Simulation summary

diffusion of the pair of substitutional Nb and a vacancy on Ni sites along the Σ5 (310)[001] symmetric tilt grain boundary in CsCl-type NiAl was studied in RPBE (remark: not checked against measurements), where its defect segregation energy with respect to bulk NiAl (negative = bound) equals -1.89 eV.